Simulation summary

According to LAK on r2SCAN geometries, an O atom (neighbours Ga at 1.86 Å (which has 4 O), Zn at 1.95 Å (4 O), In at 2.09 Å (3 O); 3.37 Å from the defect) at an O vacancy holding one H (charge 0; as H on metal; the missing O was bonded to 2 In and 1 Ga; nearest metals Ga at 1.6 Å, In at 2.3 Å, In at 3.2 Å, Ga at 3.3 Å and In at 3.6 Å) in amorphous InGaZnO4 of low density (4.75 g/cm³) (remark: not checked against measurements; a learned potential made the glass; this form is never the stable one in HSE06) has a ¹⁷O isotropic hyperfine coupling constant of -107 MHz, a ¹⁷O HFC tensor principal value of least magnitude of -95.0 MHz, a ¹⁷O hyperfine tensor eigenvalue of second-largest magnitude of -95.0 MHz and a largest-magnitude principal value of the ¹⁷O hyperfine tensor of -130 MHz.